DFT results

cadmium sulfide in P4_2/mnm, #136, uniaxial strain ∥ [110]: -1.2% | GW (G0W0 from HSE06) | calculated smallest direct gap: 2.579 eV [expt.: unstrained CdS (P63mc): band gap 2.41 eV]
AlAs3Ga3P in R3m, #160, -1.2% (11-20) biaxial strain | PBEsol | calculated band gap: 0.97 eV